Simulation summary

## Ru2CoNi in No. 187, V_{Co}×, relative to the pure elements, supercell of 36 atoms
MACE-MPA-0 (machine-learned potential) results
ΔEf: 1.82 eV